DFT results

| compound | symmetry | system | theory | remark | result |
|---|---|---|---|---|---|
| ZnInGaO4 | R3m | Be on In's site, ordered model, charge -1, Be relaxed off the site, no free-carrier scattering, 1e20 defects/cm³ | r2SCAN + T-matrix and Boltzmann transport | this method missed its lab check on dopants that give free carriers; the defect's scattering is probably a little low; the real, disordered material conducts heat much less well | in-plane (⊥ c) lattice thermal conductivity at 300 K 21.9 W/(m K); c-axis lattice thermal conductivity κL at 300 K 17.6 W/(m K) |
| bare noncrystalline HfO2 | - | reaction [C2H6N]* + HfCl4 → Cl* + [C2H6N]HfCl3* at a full inhibitor layer of (dimethylamino)trimethylsilane (bound by SiMe3(NMe2) → SiC3H9* + C2H6N*; 0.8 per nm²), 1.19 nm² of surface per supercell | HSE06-D3(BJ)//r2SCAN+rVV10 | not checked against measurements; in the adsorbed product the ligand only bridges to the surface; one patch of a glass that a learned potential made; other bonds change too | ΔE_rxn (separated reactants → adsorbed products) -3.95 eV |
| a-SiO2 (4.1 OH/nm²) | - | tetrakis(dimethylamido)hafnium adsorbed on a full inhibitor layer of tris(dimethylamino)(methyl)silane (bound by SiMe(NMe2)3 + H* → SiC5H15N2* + C2H7N; 1.4 per nm²), 1.45 nm² of surface per supercell | rev-vdW-DF2//r2SCAN+rVV10 | not checked against measurements; one patch of a glass that a learned potential made; the slab has a lower form | E_ads of the molecule (negative = bound) -0.82 eV |
| diamond cubic Si | Fd-3m | Au on Si's site next to C on Si's site, charge -1, C3v symmetry | HSE06 at r2SCAN's lattice | - | mean bond length d_C–Si from the defect C to its 3 nearest Si atoms (64-atom host supercell, 1×1×1 k-mesh) 1.932 Å |